Simulation summary

non-crystalline HfO<sub>2</sub> with 6.7 surface OH groups per square nanometer, reaction O-[C3H9Si]* + Hf(OiPr)4 → O-Hf(OiPr)3* + [C3H9Si]OiPr (Hf(OiPr)4 = tetraisopropoxohafnium) at a full inhibitor layer of (dimethylamino)trimethylsilane (bound by SiMe3(NMe2) + H* → SiC3H9* + C2H7N; 2.5 per nm²), 1.19 nm² surface unit cell, gas-phase pressure of 10 Pa by transition-state theory on optB88-vdW//r²SCAN+rVV10 (remark: not checked against measurements; crowded by its periodic images; one patch of a glass that a learned potential made; with estimated vibrations) => log10 of the site-normalized net reaction rate in s⁻¹ at 150 °C, with competing channels neglected -6.8, log10 of the site-normalized net reaction rate in s⁻¹ at 250 °C, with competing channels neglected -6.7, log10 of the site-normalized net reaction rate in s⁻¹ at 350 °C, with competing channels neglected -6.9